Simulation summary

hafnium zirconate (HfZrO4) in Pc, monoclinic, nitrogen on the oxygen site paired with magnesium on the hafnium site, polar ortho. phase, Hf and Zr (001) planes stacked alternately, O site of coordination number 3, net charge +3, C1 defect symmetry
functional: PBEsol at r2SCAN's lattice
⟨d(N–O)⟩ over 2 O neighbors of the defect N: 1.270 angstrom

magnesia (MgO), nitrogen on the oxygen site paired with lithium on the magnesium site, Cs geometry, charge q = +3
functional: RPBE at r2SCAN's lattice
⟨d(N–O)⟩ over 2 O neighbors of the defect N: 1.397 angstrom
⟨d(Li–O)⟩ over 3 O neighbors of the defect Li: 1.844 angstrom